DFT results

Task: estimate the r2SCAN result for monoclinic Cu2GeS3.
Answer: incompressibility 82 GPa

Task: estimate the r2SCAN result for V12Rh3Ir (Pmmm, orthorhombic).
Answer: V 3d PDOS per atom integrated over occupied states 3.9, EF-referenced center of mass of the occupied V 3d partial DOS -1.89 eV, Rh 4d PDOS per atom integrated over occupied states 8.2, EF-referenced center of mass of the occupied Rh 4d partial DOS -3.80 eV, Ir 5d PDOS per atom integrated over occupied states 7.8 and EF-referenced center of mass of the occupied Ir 5d partial DOS -4.10 eV

Task: estimate the r2SCAN result for Ti3Pt7 (C2/m, monoclinic).
Answer: absorption cross section per unit volume of a small sphere in water from 400 to 700 nm 7.3 μm²/μm³ and absorption cross section per unit volume of a small sphere in water from 700 to 1350 nm 3.1 μm²/μm³

Task: estimate the HSE06 result for Sc4SnGe2 (I-42d, tetragonal).
Answer: calculated Eg^SOC 0.00 eV

Q: What does r2SCAN give for Sr2Ag4AlSn3 (P-4m2, tetragonal)?
A: The mean Bader atomic volume of strontium is 20.4 Å^3, the mean Bader atomic volume of silver is 25.3 Å^3, the mean Bader atomic volume of aluminum is 17.9 Å^3 and the mean Bader atomic volume of tin is 28.1 Å^3.

Task: estimate the r2SCAN result for MnPd4Pt4 (I4/mmm, tetragonal).
Answer: mean Bader atomic volume of manganese 9.7 Å^3, mean Bader atomic volume of palladium 14.6 Å^3 and mean Bader atomic volume of platinum 16.8 Å^3

Task: estimate the r²SCAN+rVV10 result for FeTa2S4 (P-3m1).
Answer: formation energy from the elements -1.0 eV per atom

Q: What does r2SCAN give for BaGe2O2N2 (Pbcn)?
A: The EFG tensor eigenvalue Vzz for N is -5.82 ×10²¹ V/m², the EFG asymmetry parameter η at the N site is 0.07, the magnitude of CQ(N) is 2.88 MHz and the highest N NQR frequency is 2.21 MHz.

Task: estimate the r²SCAN+rVV10 result for CsTlSiTe2S (C2/m, monoclinic).
Answer: nearest-neighbour bond length d(Si–S) 2.19 Å, nearest-neighbour bond length d(Si–Te) 2.46 Å, nearest-neighbour bond length d(Tl–Te) 3.16 Å and nearest-neighbour bond length d(Cs–S) 3.59 Å

Q: What does r2SCAN give for Pd2PtZn4 (Cmmm, orthorhombic)?
A: The elastic constant C44 is 18.7 GPa, the elastic constant C55 is 55.0 GPa and the elastic constant C66 is 75.6 GPa.

Task: estimate the r2SCAN result for Rb2NpIr3O12 (R-3m).
Answer: electronic density of states N(EF) with SO coupling 0.40 per eV per atom

Task: estimate the HSE06 result for BiSnSe (R3m).
Answer: calculated Eg^SOC 0.00 eV

Task: estimate the r2SCAN result for Ag3CrO6 (Cmc21, orthorhombic).
Answer: modulus of rigidity 18.5 GPa, E 49.5 GPa, negative ratio of transverse to axial strain 0.34, density 5.69 g cm⁻³, bulk modulus (K) 49.2 GPa and universal anisotropy factor AU 0.67

Task: estimate the r2SCAN result for K2SbF6 (P42/mnm, tetragonal).
Answer: Sb spin moment magnitude (with SOC) 0.17 μ_B

Task: estimate the HSE06 result for Mg2ScNbN4 (P2/m, monoclinic).
Answer: calculated band gap 1.1 eV

Q: What does r2SCAN give for Y6Fe2Ge (Immm, orthorhombic)?
A: The largest local spin moment inside an integration sphere is 2.41 μ_B.

Task: estimate the r2SCAN result for CsGa(SeO4)2 (C2/m, monoclinic).
Answer: electron effective mass m* 0.59 m₀

Task: estimate the r2SCAN result for La6NbO12 (R-3, rhombohedral).
Answer: mean Bader effective charge QB of La 2.14 e, mean Bader effective charge QB of Nb 2.87 e and mean Bader effective charge QB of O -1.31 e

Q: What does r2SCAN give for Pd2IrO6 (Pnnm)?
A: The ħω_p is 1.36 eV, the Fermi-surface rms average of vF is 2.06 ×10⁵ m/s, the bulk resistivity × electron mean free path is 59.8 ×10⁻¹⁶ Ω m², the smallest intraband plasma frequency is 1.17 eV, the Drude plasma energy (maximum over directions) is 1.60 eV and the ρλ along the most favorable axis is 45.6 ×10⁻¹⁶ Ω m².

Task: estimate the r²SCAN+rVV10 result for HgAl2Te3S (P1, triclinic).
Answer: nearest-neighbour bond length d(Al–S) 2.26 Å, nearest-neighbour bond length d(Al–Te) 2.62 Å and nearest-neighbour bond length d(Hg–S) 2.72 Å

Task: estimate the HSE06 result for C2H8AuBrN4S2 (C2/c, monoclinic).
Answer: calculated smallest direct band-gap energy Eg,dir 3.83 eV, calculated Eg^SOC 3.61 eV and calculated direct gap Eg,dir with spin-orbit coupling included 3.61 eV

Task: estimate the r²SCAN+U result for BaYbCo4O7 (Cc, monoclinic).
Answer: formation energy from the elements -2.0 eV per atom

Task: estimate the r2SCAN result for Lu3CuO6 (P-1, triclinic).
Answer: hole mass mh at 3° off the b-axis 0.57 m₀ and m* of holes at 5° from the a-axis 5.4 m₀

Q: What does r2SCAN give for Ba5Ge2Si (I4/mcm, tetragonal)?
A: The nearest-neighbour Ge–Ge distance is 2.59 Å, the nearest-neighbour bond length d(Ba–Ge) is 3.47 Å and the nearest-neighbour bond length d(Ba–Si) is 3.61 Å.

Q: What does r2SCAN give for RhPt7 (Fm-3m, cubic)?
A: The Rh 4d PDOS per atom integrated over occupied states is 8.2, the EF-referenced center of mass of the occupied Rh 4d partial DOS is -2.54 eV, the Pt 5d PDOS per atom integrated over occupied states is 8.9 and the EF-referenced center of mass of the occupied Pt 5d partial DOS is -3.52 eV.

Task: estimate the r²SCAN+U result for Ca2CrHfO6 (P21/c).
Answer: magnitude of CQ(Cr) 32.0 MHz, highest Cr NQR frequency 16.0 MHz, EFG tensor eigenvalue Vzz for Hf -10.9 ×10²¹ V/m², EFG asymmetry parameter η at the Hf site 0.61, magnitude of CQ(Hf) 888 MHz and highest Hf NQR frequency 183 MHz

Q: What does r²SCAN+U give for CaLa2MoO6 (P21/c, monoclinic)?
A: The La 5d PDOS per atom integrated over occupied states is 1.2, the centroid of the occupied La 5d PDOS (E_VBM = 0) is -3.79 eV, the La 4f PDOS per atom integrated over occupied states is 0.2, the centroid of the occupied La 4f PDOS (E_VBM = 0) is -2.89 eV, the Mo 4d PDOS per atom integrated over occupied states is 3.7 and the centroid of the occupied Mo 4d PDOS (E_VBM = 0) is -3.71 eV.

Q: What does r2SCAN give for CaRh4Zn8 (I4/mmm, tetragonal)?
A: The density of states at the Fermi level is 0.32 per eV per atom.

Q: What does r2SCAN give for YRuSn2 (Cmcm, orthorhombic) (remark: metallic, and in good metals electrons carry most of the heat)?
A: The ratio of bulk modulus to shear modulus is 2.22, the P-wave velocity VP is 4.59 km/s, the transverse acoustic velocity is 2.44 km/s, the average acoustic velocity is 2.72 km/s, the TD is 291 K and the κ_min is 0.68 W m-1 K-1.

Task: estimate the r2SCAN result for Ca2IrAu3Ga4 (P-4m2, tetragonal).
Answer: bandwidth of hyperbolic dispersion 0.00 eV and ⟨ε2^inter⟩ (800–2500 nm) 44

Task: estimate the r2SCAN result for Sc3CoRu2Sn3 (P-62m, hexagonal).
Answer: elastic constant C11 206 GPa, elastic constant C12 121 GPa, elastic constant C13 87.7 GPa, elastic constant C33 166 GPa and elastic constant C44 66.2 GPa

Task: estimate the r²SCAN+rVV10 result for Rb2Pb2Se2S (C2/m).
Answer: mean Bader atomic volume of rubidium 29.2 Å^3, mean Bader atomic volume of lead 34.0 Å^3, mean Bader atomic volume of selenium 40.2 Å^3 and mean Bader atomic volume of sulfur 37.2 Å^3